Q: What does HSE give for the Li(Zn) defect in Pt9CuZn2 (P4/mmm) (1 out of 8)?
A: The substitutional energy is -0.15 eV.